DFT results

Formula	Space group	Case	Method	Remark	Result
Mg5S2Te3	I-4m2	+1.8% shear strain between [110] and [001]	OFR2	-	energy relative to the unstrained structure 0.504 meV per atom; shearing stress (τ) 0.359 GPa
InGa₂Al₃P₆	P4̄m2, #115	-	PET-OMAD-S (machine-learned potential)	-	average volume per atom 21.1 Å³ per atom
CsScSTe	R3m, #160	-	r²SCANh	-	computed band-gap energy 1.54 eV
TiSi2C3	Imm2	-	r²SCAN	-	formation energy from the elements -0.24 eV/atom
Rb₂CsKAg₄S₄	C2/m, #12	under biaxial strain of +2% in the (100) plane	HISS	without LO-TO splitting	highest Γ-point phonon frequency 255 cm^-1
ZrFe₅	F4̄3m, #216	-	r²SCAN	-	average volume per atom 13.5 Å³ per atom
WMoCuAl9	P312	-	MACE-MPA-0 (machine-learned potential)	-	minimum optical phonon frequency ω_min at the Γ point (imaginary modes negative) 100.0 cm^-1
Cs₂SnP₂	Ibam, #72	-	r²SCAN	-	average volume per atom 37.8 Å³ per atom
VB4	Immm	-	PET-OMat-S (machine-learned potential)	without LO-TO splitting	highest Γ-point phonon frequency 871 cm^-1
Sr₂SeF₂	I4/mmm, #139	-	PET-MAD-S 1.6+D3(BJ) (machine-learned potential)	-	minimum optical phonon frequency ω_min at the Γ point (imaginary modes negative) 102.3 cm^-1; directionally averaged lattice thermal conductivity κL at 300 K 6.149 W/mK; lattice thermal conductivity κ⊥ (normal to c) at 300 K 7.402 W/mK; κL,c(300 K) 3.642 W/mK; Tr(κL)/3 at 300 K with zero isotopic mass variance 6.261 W/mK
LaTeF	P4/nmm, #129	-	r²SCAN	-	conduction-band effective mass 0.44 m0
YCo2P2	Fmmm	-	r²SCAN+rVV10	-	average volume per atom 13.6 Å³ per atom
TiPt₃S₈	P3̄m1, #164	-	rVV10	-	minimum optical phonon frequency ω_min at the Γ point (imaginary modes negative) 23.57 cm^-1
InGa₄P₃Sb₂	R3m, #160	under biaxial strain of +1.5% in the (0001) plane	r²SCAN50	-	average volume per atom 24.5 Å³ per atom
SrAuAs	Cmcm, #63	-	PBEsol	-	volumetric mass density 7.886 g/cm³; average distance from each atom to its closest neighbor 2.701 Å; mean As–neighbor distance (2 nearest neighbors) 2.489 Å
TaPtAl	F4̄3m, #216	-3.6% uniaxial strain parallel to [110]	PBEsol	doubtful: the gap is so narrow that the bands may be crossed or inverted	computed minimum direct energy gap 0.114 eV